Simulation summary

[PBEsol] Hf2Nb2C3N (space group #160): formation energy = -1.11 eV per atom
[PBEsol] Ag-Ni-Sn compound Ag2NiSn (space group #129): density of states within about 0.2 eV of the Fermi level = 0.454 states/eV per atom